Calculated properties

YZrCo4 [F-43m] was studied in linear response in PBEsol, where its electron-phonon coupling parameter λel-ph equals 0.32. Within linear response in PBEsol, CoPd2Te2 [Ibam, #72] is found to have an electron-phonon coupling parameter λel-ph of 0.16.